First-principles data

Formula; Space group; Case; Method; Remark; Result
reaction Co(CH3CH(CH3)NCHCNCH(CH3)CH3)* → Co* + CH3CH(CH3)NCHCNCH(CH3)CH3* on Co/Si-terminated CoSi(100) precovered with 12.8 Si per nm²; -; surface cell area 1.56 nm²; harmonic transition-state theory on rev-vdW-DF2; "this method missed its lab check on clean surfaces' barriers; the surface itself rearranges; the path may rise further; only an estimate, as no saddle converged"; "log10 of the forward rate constant in s⁻¹ (200 °C) 0.6; log10 of the forward rate constant in s⁻¹ (300 °C) 2.6; log10 of the forward rate constant in s⁻¹ (400 °C) 4.0"
α-cristobalite SiO2(101) surface with 4.9 single silanols/nm²; -; etch step (*O)3Si(CF3) + HCl(g) → (*O)3SiCl + CHF3(g) (HCl replacing CF3), 1.63 nm² surface cell; r2SCAN+rVV10; this method missed its lab check on barriers; activation barrier (from the adsorbed state) 2.63 eV
zinc-blende cadmium(II) telluride; F-43m; interstitial Cu (Cu_i) diffusion, path: the lowest for long-range travel, charge +1; DFT-PBEsol; not checked against measurements; migration barrier 0.40 eV
gaseous LaH; -; name: lanthanum monohydride; binary-encounter-Bethe (BEB) theory on G0W0 levels//ωB97X-D3(BJ); "not checked against measurements; spin-contaminated"; "total electron-impact ionization cross section at 50 eV 9.53 Å²; total electron-impact ionization cross section at 70 eV 8.87 Å²; total electron-impact ionization cross section at 100 eV 7.81 Å²; total electron-impact ionization cross section at 200 eV 5.46 Å²; total electron-impact ionization cross section at 500 eV 2.93 Å²; total electron-impact ionization cross section at 1000 eV 1.72 Å²"
clean Co(0001) surface; -; "surface Co atom (bonded to 9 Co, and to Zn of the adsorbate; level with the adsorbate-free surface's top heavy atom; one of 3 alike) beside reacted ZnMe2 (split into CH3Zn (on Co) and CH3 (on Co)), at a coverage of 1.19/nm²"; PBEsol ΔSCF on r2SCAN+rVV10 geometries; "its lab check passed, but had no case like this; its calibration, in a metal, may not carry over; other products may be lower; about the mean of a spin-split line"; core-level Co 2p3/2 binding energy (from the Fermi level, calibrated to one measured line) 778.22 eV
In-Ga-O in the amorphous phase (In:Ga at. ratio 1:2); -; "O atom (bonded to 4 Ga; 3.16 Å from the defect) at an O vacancy (charge 0; the missing O was bonded to 1 In and 2 Ga; nearest metals In at 1.6 Å, Ga at 1.7 Å, Ga at 2.4 Å, Ga at 3.2 Å and Ga at 3.7 Å)"; HSE06 on r2SCAN geometries; "such values missed their lab check; a learned potential made the glass; the sign means little, as η is near 1"; quadrupole coupling C_Q of ¹⁷O -2.66 MHz
vapor-phase ligand metathesis of SiF4 with SiH2I2 giving SiF3I and SiH2FI; -; -; ωB97X-D3(BJ); -; "activation entropy at 298 K and 1 bar (from separated reactants, singlet path) -155.4 J/(mol K); zero-point contribution to the activation enthalpy (from separated reactants, singlet path) 1.0 kJ/mol"
one Ni atom dissolved in the fluorosilicate dielectric (SiOF) with 7% F; -; net charge +2, Fermi energy at midgap, cell average over ground-state sites; DFT-r2SCAN; "not checked against measurements; the glass is a bond-switching model"; "solution energy (against bulk Ni) 4.35 eV; solution energy (against a free Ni atom) -0.24 eV"
interstitial H near the interface of orthorhombic Hf0.5Zr0.5O2(100) on amorphous Al2O3; -; 0.9 Å into the orthorhombic Hf0.5Zr0.5O2 from interface 2, bonded to 1 O at charge +1, bonded to 1 Al + 1 Hf + 1 Zr at charge -1; DFT-r2SCAN; "one site in one model; the H stays a proton, with its electrons on the stack's own atoms; the same calculation in HSE06 missed its lab check"; effective correlation energy U (charge 0) -2.66 eV
molybdenum; Im-3m; ordered alloy with aluminum at a site fraction x = 1/16 on the molybdenum sublattice, charge-neutral Mo15Al cell with Pm-3m symmetry, uniaxial tensile loading along [100], all other stress components relaxed to zero; DFT-r2SCAN; -; "transverse strain (perpendicular to the load and to [010], at 13.6% tensile strain) -3.8 %; transverse strain (perpendicular to the load and to [010], at 15% tensile strain) -4.4 %; transverse strain (perpendicular to the load and to [010], at 17.5% tensile strain) -5.4 %"
Hf0.5Zr0.5O2 (orthorhombic, (100) orientation) on SiO2 (amorphous); -; "Zr atom (bonded to 1 F at 2.13 Å and 6 O at 2.13 to 2.34 Å; bonded to the added F; 1.6 Å into the orthorhombic Hf0.5Zr0.5O2 from the interface) at an O vacancy with added F (charge 0; spin moment 1 μB; 0.7 Å into the orthorhombic Hf0.5Zr0.5O2 from the interface) in a stack"; HSE06 ΔSCF; "atoms' shifts narrowly missed their lab check; one small model of the interface; the alloy is an ordered stand-in; the mean of any spin-split line"; core-level Zr 3d binding-energy shift (relative to the same atom without the defect) -1.51 eV
cubic zinc monosulfide; F-43m; shear plane (111), shear direction [11-2], remaining stresses zero; DFT-PBEsol; "not checked against measurements; another distortion may set in much earlier"; engineering shear strain at the peak stress 50.9 %
h-BN; P63/mmc; Al on B's site, at the measured lattice, charge -1, spin 1/2, about Cs symmetry, nucleus: N with 3 B at 1.43 to 1.49 Å, 1.49 Å from the atom with the most spin, mean of 2 alike; DD-PBE0 on HSE06 geometries; this charge is never the stable one; "isotropic ¹⁴N hyperfine coupling a 10.1 MHz; axial ¹⁴N hyperfine coupling b (A∥ = a + 2b) 2.13 MHz; quadrupole coupling eQVzz/h of ¹⁴N -0.55 MHz; net spin on the atom (in its Voronoi cell) 0.044 electrons"
NH-terminated TiN(111) (1 ML of NH on the sites of the next N layer); -; "N atom (in C6H18N3Ti; bonded to 2 C and Ti; accepting an H bond from N; one of 2 alike) of the adsorbed product of the step N-Ti(NEtMe)3* + NH3 → N-Ti(NH2)(NEtMe)2* + HNEtMe (earlier: Ti(NEtMe)4 binds at N-H and loses NEtMe as HNEtMe), at a coverage of 1.08/nm²"; PBEsol ΔSCF on r2SCAN+rVV10 geometries; "not checked against measurements; an idealized termination; the product may have lower forms; the hole is probably overscreened in this small cell"; core-level N 1s binding-energy shift (relative to N bonded to 2 C and Ti in gaseous Ti(NEtMe)4, after adding the adsorbate-free surface's work function) -2.23 eV
clean m-HfO2(-111); -; "Cl atom (bonded to Si, and to Hf of the surface; Cl-Si 2.37 Å, Cl-surface Hf 2.70 Å; one of 2 alike) of intact adsorbed Si2Cl6, at a coverage of 0.76/nm²"; r2SCAN+rVV10; at best metastable, as a reacted form is lower; height above the adsorbate-free surface's top heavy atom 1.7 Å
single carbon atom on a pristine suspended graphene membrane; -; translocation transition state; r2SCAN+rVV10; "bonds of the sheet break open; changing places with one of the sheet's atoms may be far easier; changing places with one of the sheet's atoms is probably far easier"; net spin moment 0.00 μB